Simulation summary

Crystal; Space group; Functional; Result
cinnabar (HgS); P3221; r2SCAN+rVV10 shifted to the HSE06 gap; "computed onset–gap separation (E_onset − E_gap) 0.36 eV; threshold energy for direct absorption of 10 per micrometer 3.43 eV; linear absorption coefficient (direct transitions, 589 nm) 0.00 per μm; ideal solar cell efficiency for a 0.5 μm thick absorber with direct absorption only 10.7 %"
BaSrOTe; P4/nmm; r2SCAN+rVV10 shifted to the HSE06 gap; "refractive index perpendicular to the c axis at 589 nm 2.39; refractive index for 589 nm light polarised parallel to the c-axis 2.27"